crystal, symmetry, system, method, remark, result
α-cristobalite SiO₂(101) with a single-silanol surface concentration of 4.9 × 10¹⁴ cm⁻², -, "reaction O-SiH3* + tBuOH → O-SiH2(OtBu)* + H2 (co-reactant's ligand exchange; following O-H* + SiH3(NiPr2) → O-SiH3* + HNiPr2; the grafted Si is bonded to one O of the surface), 1.63 nm² cell", transition-state theory on RPBE//r²SCAN+rVV10, r2SCAN+rVV10 missed its lab check on barriers; a higher saddle may lie on the way, base-10 logarithm of the forward reaction rate constant (s⁻¹) from the adsorbed complex at 100 °C -11.9; base-10 logarithm of the forward reaction rate constant (s⁻¹) from the adsorbed complex at 200 °C -7.1; base-10 logarithm of the forward reaction rate constant (s⁻¹) from the adsorbed complex at 300 °C -4.0; base-10 logarithm of the forward reaction rate constant (s⁻¹) from the adsorbed complex at 400 °C -1.7
"hydroxylated monoclinic HfO2(001), with 7.6 bridging OH per nm², after adding 7.6 HF per nm²", -, "one impact of a neutral 25 eV Ar atom, incident along the normal, aimed at a point 0.1 Å from the highest Hf atom, on a line that passes 0.70 Å from F at the top and 1.99 Å from H at the top, slab at 0 K, depths below the host's highest atom, negative above it", r²SCAN molecular dynamics, "the total energy wasn't well conserved; one trajectory, not a mean", E_k(projectile) at t = 1.2 fs 25.02 eV; E_k(projectile) at t = 7.1 fs 24.89 eV; E_k(projectile) at t = 13 fs 23.26 eV; E_k(projectile) at t = 20.4 fs 13.73 eV; E_k(projectile) at t = 29.8 fs 6.50 eV; E_k(projectile) at t = 49.4 fs 0.24 eV
polar Pca2₁ HfO₂ with cation-site fractions of 6.25% Sc and 6.25% P, -, "stress-free, one quasi-random Hf28Sc2P2O64 cell, single domain, axis 1 the long one and 3 along the polarization as counted from fluorite", DFT-LDA, not checked against measurements, "effective piezoelectric coefficient d33,f of a clamped film along c -3.96 pm/V"
α-aluminium oxide, #167, "Zr_Al-Ge_Al, charge +1, spin 1/2, about C3 symmetry", PBEsol on HSE06 geometries, this charge is never the stable one, net unpaired spin on all aluminum atoms combined 0.02 electrons; net unpaired spin on all germanium atoms combined 0.34 electrons; net unpaired spin on all oxygen atoms combined 0.58 electrons; net unpaired spin on all zirconium atoms combined 0.06 electrons
ordered Hf₀.₅Zr₀.₅O₂, #7, "N_O-Mg_Hf, polar orthorhombic phase, Hf and Zr in alternate (001) planes, charge +2, spin 1/2, on the O site with 2 Hf and 1 Zr at a mean 2.11 Å, about C1 symmetry, nucleus: Zr with 7 O at 2.09 to 2.29 Å, 3.02 Å from the atom with the most spin", HSE06 hybrid DFT, the isotropic part lacks core polarization, axial hyperfine parameter b of ⁹¹Zr (defined by A∥ = a + 2b) -3.31 MHz
amorphous In-Ga-Zn oxide (In:Ga:Zn = 2:3:1), -, "In atom (bonded to 6 O; 3.90 Å from the defect) at an O vacancy holding one H (charge +1; as H on metal; the missing O was bonded to 2 In and 2 Ga; nearest metals In at 2.1 Å, Ga at 2.2 Å, Ga at 2.4 Å, In at 2.5 Å and Zn at 2.9 Å)", LAK on r²SCAN geometries, "such values missed their lab check, which had only other elements; a learned potential made the glass", ¹¹⁵In quadrupolar coupling constant C_Q -264 MHz
one H atom captured in an O vacancy in a-AlSnZnO_x (Al:Sn:Zn = 1:2:4), -, "mean over sites, Fermi level at the conduction band minimum, against ½O2 and ½H2", HSE06 hybrid DFT, "a learned potential made the glass; not checked against measurements; some of its traps are shallow in r2SCAN, and may ionise in a larger cell; at some sites another trap is over 1 eV lower", ΔE_f (charge -1) 3.80 eV
InAlP2 (P-4m2) with Zn on 6.25% of the Al sites (6.8×10²⁰ cm⁻³), -, "ordered alloy, periodic array of neutral dopants, at the undoped r2SCAN lattice, no spin-orbit coupling", TASK on r²SCAN geometries, not checked against measurements, "distance of E_F below the VB edge (undoped host, equal number of holes, jellium countercharge) 0.218 eV"
gaseous CrO2, -, name: chromium dioxide, PBE0-D3(BJ)//ωB97X-D3(BJ), -, adiabatic electron affinity EA_ad 2.51 eV
"Ge(100)-(2×1), with one OH and one H on each dimer, and every OH on the same side of the row", -, "reaction O-H* + Ti(NMe2)4 → O-Ti(NMe2)3* + HNMe2 (first ligand exchange), 1.28 nm² cell", r²SCAN+rVV10, not checked against measurements, "binding energy before reaction (negative if bound) -0.97 eV; reaction energy from separated reactants to separated products -1.40 eV; energy of reaction from isolated reactants to adsorbed products, before any product desorbs -1.58 eV; desorption energy of the gaseous product 0.18 eV"
B-niobia, -, Niᵢ defect, r²SCAN with HSE06 band edges, a further charge may be stable; a lower state may be missing, max. stable charge state q 4 e; lowest stable charge state q 0.00 e
surface step CCH₂CHCCCHCHC* + O* → CCHCHCCCHCHC* + OH* on the (100) face of iridium, -, -, harmonic transition-state theory on r²SCAN+rVV10//rev-vdW-DF2, the same calculation in rev-vdW-DF2 missed its lab check on barriers; a much lower path may exist, "log10 of the forward reaction rate per site in s⁻¹ at unit coverages and 200 °C -2.1; log10 of the forward reaction rate per site in s⁻¹ at unit coverages and 300 °C 0.7; log10 of the forward reaction rate per site in s⁻¹ at unit coverages and 400 °C 2.6; log₁₀(k_−1/s⁻¹), reverse step, per site with θ = 1 for each reacting adsorbate, T = 300 °C -2.2"
(0001)-oriented 4H-SiC in which every outermost silicon atom carries one hydrogen atom, -, "etch step (*C)3Si• + Cl2(g) → (*C)3SiCl + Cl(g) (the dangling bond taking Cl from Cl2), 0.98 nm² cell", HSE06-D3(BJ)//r²SCAN+rVV10, not checked against measurements; its electronic state is in doubt; on the hexagonally stacked one of this polytype's two terraces; without the halogen atom's spin-orbit coupling, ΔE_rxn from isolated reactants to adsorbed products (before desorption) -2.58 eV
non-crystalline Ga-Zn oxide of metal composition Ga:Zn = 1:5, -, "O atom (bonded to 4 Zn; 3.96 Å from the defect) at an O vacancy (charge 0; the missing O was bonded to 2 Ga and 1 Zn; nearest metals Ga at 1.3 Å, Ga at 1.5 Å, Zn at 2.6 Å, Zn at 3.1 Å and Zn at 3.1 Å)", LAK on r²SCAN geometries, such values missed their lab check; a learned potential made the glass, ¹⁷O quadrupole coupling constant (C_Q) 1.15 MHz
elementary step Si₃H₈* → SiH₃SiHSiH₃* + H* on the Si termination of NbSi₂(101̄2) at 16.3 nm⁻² F precoverage, -, 1.53 nm² cell, optB88-vdW//rev-vdW-DF2, the same calculation in rev-vdW-DF2 missed its lab check on clean surfaces' barriers; the layer has a lower arrangement that the search missed; the surface itself rearranges; counts from the reactant's rearranged layer; may include a further rebuilding of the surface; it binds differently on the clean surface, "TS energy shift, covered minus clean surface, gas-referenced 1.31 eV"
NH2NH adsorbed on Mo(110) precovered with 12.5 CO per nm², -, 1.12 nm² cell, rev-vdW-DF2, -, shortest adsorbate-to-substrate N–Mo bond distance 2.12 Å; internal N-H bond length of the adsorbate 1.03 Å; internal N-N bond length of the adsorbate 1.44 Å
C diffusion along the coincidence interface of Rh(111) with Ta-terminated WC-type TaN(0001), -, "matched at 16:13 surface cells, rotated by 13.9°, TaN strained by 1.5% and 1.5%", r2SCAN meta-GGA, "this method missed its lab check; an idealized interface; metastable, as the host can rebuild around the defect", "activation energy Q for diffusion parallel to [1̄01], incl. any defect formation 2.12 eV; activation energy Q for diffusion parallel to [12̄1], incl. any defect formation 2.12 eV; activation energy in the easiest direction minus the bulk value 0.50 eV; Q_gb,min − Q_bulk + E_seg -0.27 eV"
O diffusion along the Σ13 (431)[-111] symmetric tilt grain boundary in fcc Cu, -, -, RPBE, the same calculation in r2SCAN missed its lab check, "activation energy Q for diffusion parallel to [1̄11], incl. any defect formation 0.54 eV; activation energy Q for diffusion parallel to [25̄7], incl. any defect formation 0.89 eV; activation energy in the easiest direction minus the bulk value 0.07 eV; Q_gb,min − Q_bulk + E_seg -0.98 eV"
"Cl₂/Si₀.₅Ge₀.₅(100) with OH bonded to the dimer Si and H bonded to the dimer Ge, alternating from side to side along the row", -, "coverage 0.82 per nm², reacted: split into Cl (on Ge) and Cl (on Si), 1 Cl-Cl bond opened", r²SCAN+rVV10, not checked against measurements; one random arrangement of the alloy; other products may be lower, E_ads for reactive adsorption from the gas phase (negative if exothermic) -3.79 eV
"thermal ALD of platinum films on Pt(111) from Pt(CH₂CHCH₂)₂, with (CH₃)₂NNH₂ as the second reactant", -, "doses: 10 Pa for 2 s then 100 Pa for 10 s, with 5 s purges", a mean-field microkinetic model on optB88-vdW//rev-vdW-DF2 (worse than guessing on published processes), "this model missed its lab check; the precursor already loosens a ligand as it lands; the model has no sink for the precursor's carbon, so any that stays limits growth; unlimited, CVD-like growth from an endless supply of gas, with solid C favoured", net Pt GPC at 100 °C 0.49 atoms/nm²; net Pt GPC at 300 °C 9.5 atoms/nm²; net Pt GPC at 400 °C 78 atoms/nm²
short-circuited TiN(111)/Al₀.₆₇Sc₀.₃₃N(0001)/TiN(111) capacitor with a wurtzite film and Ti-terminated electrodes, -, "8 cation planes thick, ordered alloy with zigzag chains of the rarer cation, rock-salt TiN strained to fit the film, single domain, with In in place of all the outermost cations at its top interface, polarized away from the top interface, planes counted from the interface that the polarization points away from", r²SCAN+rVV10, not checked against measurements; the electrode is strained by up to 5.6%; an interface reacted, out-of-plane polar cation–anion displacement δ_z in cation plane 1 2.21 Å; out-of-plane polar cation–anion displacement δ_z in cation plane 2 0.47 Å; out-of-plane polar cation–anion displacement δ_z in cation plane 3 0.49 Å; out-of-plane polar cation–anion displacement δ_z in cation plane 4 0.49 Å; out-of-plane polar cation–anion displacement δ_z in cation plane 5 0.50 Å; out-of-plane polar cation–anion displacement δ_z in cation plane 6 0.50 Å
bare Ni(111), -, "reaction H2 → H* + H* (dissociative adsorption), 0.83 nm² cell", RPBE//r²SCAN+rVV10, not checked against measurements, binding energy before reaction (negative if bound) 0.03 eV; product energy referenced to the separated reactants -0.74 eV
Si(100)-(2×1):Cl with Cl–Si–Si–Cl dimers, -, "surface Si atom (bonded to 3 Si, and to C of the adsorbate; 1.9 Å below the adsorbate-free surface's top heavy atom) beside reacted AlMeCl2 (split into AlCl3 (with Cl from the slab, with no bond to the surface) and CH3 (on Si)), coverage 0.85 per nm²", r²SCAN+rVV10, other products may be lower, shortest Si–Si bond 2.36 Å; longest Si-Si bond distance 2.41 Å; length of the Si-C bond to the adsorbed species 1.90 Å
"amorphous mixed oxide of indium, gallium and zinc in the atomic proportions 1:3:6", -, "H atom (neighbours In at 1.78 Å (which has 4 O); nearest O at 2.46 and 2.57 Å) at an O vacancy holding one H (charge -1; as H on metal; the missing O was bonded to 1 In, 1 Ga and 2 Zn; nearest metals Zn at 1.5 Å, Ga at 1.7 Å, Zn at 2.0 Å, In at 2.6 Å and Ga at 3.5 Å)", LAK on r²SCAN geometries, "such values missed their lab check, which had only other elements; a learned potential made the glass; metals trap two of the electrons, and in HSE06 such forms are almost never as stable as charge +1", quadrupolar coupling C_Q(²H) 0.056 MHz; electric-field-gradient (EFG) asymmetry η 0.20